Simulation summary

AgCu2PSe4 [Pmn21], temperature: 600, bands: hse06, carriers: holes, doping: 19
functional: perturbation theory (r2SCAN)
electronic dielectric constant supplied to AMSET: 10.6

beta-Ga2Se3 [Cc]
functional: perturbation theory (r2SCAN)
electronic dielectric constant supplied to AMSET: 6.9

sulvanite-type Cu3NbTe4, temperature: 600, bands: hse06, carriers: electrons, doping: 19
functional: perturbation theory (r2SCAN)
electronic dielectric constant supplied to AMSET: 9.0

NaGaTe3 [#62], temperature: 600, bands: hse06, carriers: electrons, doping: 19
functional: perturbation theory (r2SCAN)
electronic dielectric constant supplied to AMSET: 7.0